According to optB86b-vdW on r2SCAN geometries, Mn diffusing interstitially in hexagonal zirconium (Zr) (P6$_3$/mmc) (remark: the same calculation in r2SCAN missed its lab check) has a height of the highest saddle point above the substitutional configuration of the diffusing atom of 0.78 eV.